Calculations on Sr2CaMg5 in I4/mmm with r2SCAN meta-GGA yield an atomic volume of 31.5 Å^3/atom.
With r2SCAN meta-GGA, we obtain for Ca2ZnGa in P4/mmm a ρ × λ (worst axis) of 20.3 ×10⁻¹⁶ Ω m².
Calculations on TlBiVI6 in P312 with r2SCAN+U+rVV10 yield a valence-band separation Ev1 − Ev2 within the VBM spin channel of 0.00 eV.
With r2SCAN meta-GGA, we obtain for ScTiB4 in P6/mmm a heat of formation of -1.01 eV per atom.